Simulation summary

Formula	System	Method	Remark	Mean sulfur-ruthenium bond length to the surface [Å]	Mean qB of the largest adsorbed fragment of each molecule [e]	Supercell dipole moment change from the uninhibited surface, positive when the positive end points to the vacuum [e Å]
Ru(0001)-(1×1)-H with H in fcc sites	inhibitor layer of butanethiol (bound by BuSH → C4H9S* + ½ H2), 1.57 nm² cell, 0.6 molecules per nm²	r2SCAN+rVV10	this layer may not form	2.38	-0.14	0.42